{"compound": "δ-AuSn", "space_group": "P63/mmc", "method": "PET-OMat-S (machine-learned potential)", "remark": "without LO-TO splitting", "top zone-centre optical mode [cm⁻¹]": 153}
{"compound": "Nb2WC2", "space_group": "R3m", "method": "optB88-vdW", "formation energy [eV/atom]": -0.5}
{"compound": "SrAsH", "space_group": "P21/m", "system": "+0.8% biaxial strain in the (010) plane", "method": "DD-RSH-CAM", "calculated direct band gap [eV]": 1.652}
{"compound": "tetragonal In5N4Sb", "space_group": "I-4, No. 82", "method": "PET-OMat-S (machine-learned potential)", "Voigt–Reuss–Hill shear modulus [GPa]": 37.66, "Hill-averaged Young's modulus [GPa]": 99.08, "elastic constant C11 [GPa]": 128.6, "elastic constant C12 [GPa]": 61.54, "elastic constant C13 [GPa]": 74.58, "elastic constant C33 [GPa]": 127.4}
{"compound": "tetragonal CaSr3S4", "space_group": "P4/mmm, No. 123", "method": "GLLB-SC", "remark": "doubtful", "electron effective mass m* [m_e]": 0.46}
{"compound": "tetragonal CeCuOSe", "space_group": "P4/nmm, No. 129", "method": "DFT (PBEsol)", "magnetic moment [Bohr magnetons per atom]": 0.2}
{"compound": "rhombohedral Ba2NiCu", "space_group": "R3m, No. 160", "method": "DFT-LDA", "calculated bandgap energy [eV]": 0.0}
{"compound": "NiGe", "space_group": "P4/nmm", "system": "-4.5% biaxial strain in the (110) plane, other dimensions held", "method": "rVV10", "softest optical mode frequency at q = 0 (negative if unstable) [cm⁻¹]": 110.1}
{"compound": "trigonal Cu2ZrBi2", "space_group": "P-3m1, No. 164", "method": "DFT (r2SCAN)", "theoretical density [g/cm³]": 8.784, "nearest-neighbor distance averaged over all atoms [angstrom]": 2.724, "a-axis lattice constant [angstrom]": 4.376, "c-axis lattice parameter [angstrom]": 7.252, "average of the 7 shortest interatomic distances from the Bi site [angstrom]": 2.996}
{"compound": "trigonal lanthanum oxytelluride (La2O2Te)", "space_group": "P-3m1, No. 164", "method": "hybrid DFT (HSE06)", "calculated direct band gap [eV]": 2.142, "hole conductivity effective mass (directional harmonic mean) [m_e]": 0.499}
{"compound": "CoB", "space_group": "P63/mmc", "system": "on the lattice of IrB", "method": "DFT (r2SCAN)", "remark": "doubtful: the run may have ended in a false, metastable or unconverged electronic or spin state", "density of electronic states g(E) within roughly 0.2 eV on either side of the Fermi level [states/eV per atom]": 0.885, "avg. Fermi velocity v_F [10⁵ m/s]": 2.764, "spin polarisation of the electronic states near the Fermi level [%]": -15.38, "largest local spin magnetic moment μ_spin [Bohr magnetons]": 1.037}
{"compound": "tetragonal Sc2O2ClBr", "space_group": "P4mm, No. 99", "method": "DFT (PBEsol)", "theoretical density [g/cm³]": 3.801, "nearest-neighbor distance averaged over all atoms [angstrom]": 2.360, "a-axis lattice constant [angstrom]": 3.555, "c-axis lattice parameter [angstrom]": 8.203, "average of the 4 shortest interatomic distances from the Sc site [angstrom]": 2.063}